DFT results

ordered W3Ga0.5Al0.5 (space group Pm-3), +1.2% uniaxial strain parallel to [110]
functional: PET-MAD-S 1.6 (machine-learned potential)
strain energy Es: 1.966 meV/atom
uniaxial normal stress (compression negative): 3.405 GPa

Mn3Li2SbO8 (space group C2/m)
functional: PBE
mean Sb-site bond distance (CN = 6): 2.024 Å

ordered CdSe0.25Te0.75 (space group R3m), pressure: 4 GPa
functional: Stillinger-Weber (force field)
volume: 29.9 A^3/atom

Li2AsBiO6 (space group R3)
functional: PBEsol
calculated electronic band gap: 1.75 eV